- Fe4Co8InGa3 (space group Pm-3m): DFT-r2SCAN average volume per atom 11.8 A^3/atom
- USi (space group Pnma), (010) surface, 5.2 Å film: BEEF-vdW work function 3.95 eV
- monoclinic ordered La4SbSe2.5S0.5 (space group Cm), two solute atoms far from each other: DFT-r2SCAN mean density of states in a window of roughly ±0.4 eV centred on EF 0.566 states/eV per atom, E(pair) − E(isolated defects) 0.032 eV
- B4 Sc1 V1, slab model of the (11-20) surface, thickness ≈ 8 Å, Lu substituted for the outermost Sc: DFT-PBEsol work function 4.29 eV
- trigonal H6 Mn1 Na1 Rb2 (space group P-3m1): DFT-PBEsol average volume per atom 17.2 A^3/atom
- orthorhombic ordered Ge1.5Si15.5Ga (space group Fmm2), pair arrangement: intermediate: DFT-r2SCAN cell length a 9.524 angstrom, lattice constant b 11.69 angstrom, unit-cell edge length c 27.91 angstrom, shortest Ga–Ga distance 3.224 angstrom
- D019 Ti3In, Sn-on-Ti substitution, substituted fraction x = 1/18: DFT-HSE06 mean density of states in a window of roughly ±0.4 eV centred on EF 0.661 states/eV per atom
- trigonal Rh2 Sc3 (space group P-3m1), (0001) slab, t_film = 5.5 Å: DFT-HSE06 (remark: doubtful) work function 2.83 eV
- orthorhombic Pd2 Sb1 Sr1 (space group Pnma), (0 0 1) slab, t_film = 9.5 Å: DFT (LDA) mean density of states in a window of roughly ±0.2 eV centred on EF 0.460 states/eV per atom
- orthorhombic Ga1 N8 Sc6 Y1 (space group Pmm2), P-on-N substitution (site 4 of 8), substituted fraction x = 1/16: PET-MAD-S 1.6 (machine-learned potential) substitution energy E_sub 3.41 eV
- cubic In1 Pt1 Sr1 (space group P213), (0 0 1) slab, t_film = 7.0 Å: HISS (remark: doubtful: it includes the strain energy of another functional's geometry) specific surface energy 0.78 J m-2
- cubic ordered Mo3Sb0.5As0.5 (space group Pm-3): DFT (LDA) average volume per atom 15.2 A^3/atom